Simulation summary

According to r2SCAN meta-GGA, a (311) film of PtAl2 (about 7 Å thick, with In for the outermost Al) has a density of states within about 0.2 eV of the Fermi energy of 0.509 states/eV per atom.

At the SCAN level, InGaS2 [I4/mcm] (remark: doubtful) shows an extinction coefficient at 589 nm of 0.377.

According to HSE06 hybrid DFT, a ZnScMg₂(110) slab [P4mm] (8.9 Å thick film) has a computed electronic band gap of 0.00 eV.

At the r2SCAN meta-GGA level, substitutional Mg on the In site in Ga₂InSb₃ [C2] (sublattice concentration 1/6) shows a density of states within about 0.4 eV of the Fermi energy of 0.348 states/eV per atom.

According to HSE06 hybrid DFT, an AlCu₂Sc₃(101) slab [P4/mmm] (12.3 Å thick film) (remark: doubtful: it includes the strain energy of another functional's geometry) has a surface energy of 1.61 J m-2.

At the r2SCAN meta-GGA level, the (10-11) surface of PtPd3Cu3 [R-3] (11.0 Å film) shows a density of states within about 0.2 eV of the Fermi energy of 0.946 states/eV per atom.

According to DFT-LDA, the (110) surface of CaMgAuIn [Cmc21] (8.2 Å film) has a work function of 3.80 eV.

According to PBEsol+SOC, substitutional Gd on the Ta site in cubic double perovskite strontium aluminum tantalate (sublattice concentration 1/4) has a net spin magnetic moment per cell of 4.971 Bohr magnetons, a maximum local spin moment of 6.411 Bohr magnetons and a magnitude of the largest atomic orbital magnetic moment of 0.118 Bohr magnetons.

At the DFT (PBEsol) level, a Hf₃N(112̄0) slab [P6₃22] (11.0 Å thick film) shows a surface energy of 2.77 J m-2.

According to r2SCAN meta-GGA, the (11-20) surface of RuAgCu2 [P3m1] (8.0 Å film) has a net magnetic moment μ of 0.22 μ_B/atom.

According to HSE06 hybrid DFT, CoCu3In6 [P3m1] has a density of states within about 0.2 eV of the Fermi energy of 0.252 states/eV per atom.

According to r²SCAN+SOC, an Al₄MgSr(101̄0) slab [P6/mmm] (12.0 Å thick film) has a surface energy of 1.02 J m-2.

At the rMS-RPBEl level, InB₄Sb₅ [Cm] shows a density of states within about 0.4 eV of the Fermi energy of 0.144 states/eV per atom.

According to HSE12s, Zr4CuGa [I422] has a density of states within about 0.4 eV of the Fermi energy of 0.789 states/eV per atom.

According to r²SCAN+D3(BJ), Bi₂SeTe₂ [C2/m] has a volume of 33.0 Å³/atom.

At the DFT (PBEsol) level, substitutional S on the N site (site 5 of 6) in Al₃GaSc₂N₆ [P3m1] (sublattice concentration 1/24) shows a cell length a of 3.020 angstrom, a lattice constant c of 14.73 angstrom, a ⟨dNN⟩ (dopant site, 6-fold coordination) of 2.277 angstrom and a relative variation of the volume per atom of 2.618 %.

According to DFT (PBEsol), a Ni₄CaSb₂(101) slab [I4/mcm] (13.5 Å thick film) has a computed electronic band gap of 0.00 eV.

At the DFT-LDA level, a NbW₂TiO₈(010) slab [Cmm2] (6.9 Å thick film) shows a density of states within about 0.2 eV of the Fermi energy of 0.492 states/eV per atom.

At the HSE06 hybrid DFT level, a PtCa₂P(010) slab [Amm2] (4.3 Å thick film) shows a density of states within about 0.2 eV of the Fermi energy of 0.657 states/eV per atom.

At the HSE06 hybrid DFT level, substitutional Zn on the Co site in PtCoBa₂O₆ [Fm3̄m] (sublattice concentration 1/4) (remark: not the ground state) shows a density of states within about 0.4 eV of the Fermi energy of 0.156 states/eV per atom, a spin polarization around the Fermi energy of -99.79 %, a net spin magnetic moment per cell of 17 Bohr magnetons and a maximum local spin moment of 3.128 Bohr magnetons.

At the HSE06 hybrid DFT level, Au₂Ni₄Mn₂N [I4/mmm] (remark: not the ground state) shows a density of states within about 0.4 eV of the Fermi energy of 0.187 states/eV per atom, a spin polarization around the Fermi energy of 11.78 % and a maximum local spin moment of 3.719 Bohr magnetons.

At the DFT (PBEsol) level, an InSbSe₂(112̄0) slab [R3̄m] (10.4 Å thick film) shows a computed electronic band gap of 0.00 eV.

According to HSE06 hybrid DFT, a neutral Ti antisite on the Pd site (site 1 of 4) in Pd₉TiMg₂ [P4/mmm] (48-atom supercell) has a density of states within about 0.4 eV of the Fermi energy of 0.444 states/eV per atom.

According to r2SCAN meta-GGA, a neutral Si antisite on the C site in Ti₄SiC₂Sb [P6̄m2] (32-atom supercell) has a mean outward NN displacement Δr around the defect of 0.178 angstrom and a largest displacement of a host atom of 0.184 angstrom.

According to r2SCAN meta-GGA, an InIr(010) slab [C2/m] (8.9 Å thick film) has a computed electronic band gap of 0.00 eV.

At the optPBE-vdW level, substitutional Sb on the In site in InPd₃ [Pm3̄m] (sublattice concentration 1/8) shows a density of states within about 0.4 eV of the Fermi energy of 0.741 states/eV per atom.

According to HSE06 hybrid DFT, Ni₃Co [P6̄m2] (remark: doubtful: it includes the strain energy of another functional's geometry) has an enthalpy of formation of -0.01 eV atom⁻¹.

At the r2SCAN meta-GGA level, In5Ga2AsSb6 [Cm] shows a computed HOMO-LUMO gap of 0.000 eV.

At the DFT-LDA level, substitutional Pt on the Cu site in copper(III) fluoride [Im3̄] (sublattice concentration 1/8) shows a density of states within about 0.4 eV of the Fermi energy of 0.560 states/eV per atom.

According to r2SCAN meta-GGA, Ga₃AlRu₂ [C2] (remark: doubtful: the gap is so narrow that the bands may be inverted) has a reciprocal of the direction-averaged inverse hole effective mass of 0.206 m_0.

At the r²SCAN+D3(BJ) level, Nb₆SeS₃ [Amm2] shows a volume of 17.7 Å³/atom.

According to DFT (PBEsol), TiVMo2N4 [P-6m2] has a volume of 9.3 Å³/atom.